We ran HSE06+D3 on Ga4S4TeSe [Cm] and found that its crystal density is 4.315 g cm⁻³, its average nearest-neighbour interatomic distance is 2.340 angstrom, its lattice constant a is 21.19 angstrom, its b is 3.650 angstrom, its c lattice constant is 6.127 angstrom and its conventional unit-cell parameter β is 94.81 °.

We ran DFT-r2SCAN on Nb$_2$PtNi$_3$ [Pmm2, No. 25] and found that its crystal density is 11.28 g cm⁻³, its average nearest-neighbour interatomic distance is 2.579 angstrom, its lattice constant a is 2.799 angstrom, its b is 3.617 angstrom, its c lattice constant is 8.098 angstrom and its mean distance d$_{avg}$ of the 12 nearest atoms from the Ni site is 2.668 angstrom.

When MgAu$_2$In [Fm-3m, No. 225] is calculated with DFT-r2SCAN, the crystal density is 11.87 g cm⁻³, the average nearest-neighbour interatomic distance is 2.893 angstrom, the lattice constant a is 6.681 angstrom and the mean distance d$_{avg}$ of the 8 nearest atoms from the In site is 2.893 angstrom.

We ran r2SCAN+D3(BJ) on C$_4$H$_8$N$_2$Te$_4$ [C2/m, No. 12] and found that its crystal density is 3.454 g cm⁻³, its average nearest-neighbour interatomic distance is 1.329 angstrom, its lattice constant a is 11.37 angstrom, its b is 14.18 angstrom, its c lattice constant is 3.549 angstrom and its conventional unit-cell parameter β is 92.74 °.

When HgZn5Se4Te2 [P31m] is calculated with DFT-HSE06, the crystal density is 5.848 g cm⁻³, the average nearest-neighbour interatomic distance is 2.516 angstrom, the lattice constant a is 7.239 angstrom, the c lattice constant is 6.874 angstrom and the mean distance d$_{avg}$ of the 4 nearest atoms from the Hg site is 2.689 angstrom.

We ran DFT-r2SCAN on Ti$_7$Mo [P4/mmm, No. 123] and found that its crystal density is 5.250 g cm⁻³, its average nearest-neighbour interatomic distance is 2.790 angstrom, its lattice constant a is 3.107 angstrom, its c lattice constant is 14.12 angstrom and its mean distance between the Ti site and its first-shell neighbors is 2.904 angstrom.

We ran DFT-r2SCAN on MgIrF$_6$ [R-3, No. 148] and found that its crystal density is 5.507 g cm⁻³, its average nearest-neighbour interatomic distance is 1.947 angstrom, its c lattice constant is 13.67 angstrom and its mean distance d$_{avg}$ of the 6 nearest atoms from the Mg site is 1.983 angstrom.

When ordered CdPb$_2$Se$_{1.5}$S$_{1.5}$ [P1, No. 1] is calculated with DFT-r2SCAN, the crystal density is 7.310 g cm⁻³, the average nearest-neighbour interatomic distance is 2.790 angstrom, the lattice constant a is 6.105 angstrom, the b is 7.191 angstrom, the c lattice constant is 8.346 angstrom and the mean distance d$_{avg}$ of the 4 nearest atoms from the Pb site is 2.964 angstrom.